CN3Nb3W [P3m1, No. 156], (11-20) slab, 7.3 Å slab / HSE (remark: doubtful: it includes the strain energy of another functional's geometry) / surface energy per unit area: 3.48 J/m²
CrNTa [P31m, No. 157], (10-10) slab, 4.4 Å slab / SevenNet-0 (machine-learned potential) / surface energy per unit area: 2.17 J/m²
Al3Sc5 [P4/mmm, No. 123], (110) slab, 11.0 Å slab / r²SCAN / surface energy per unit area: 1.33 J/m²
Cu2Hf [P6/mmm, No. 191], (11-20) slab, 8.4 Å slab / optB88-vdW (remark: doubtful: it includes the strain energy of another functional's geometry) / surface energy per unit area: 2.08 J/m²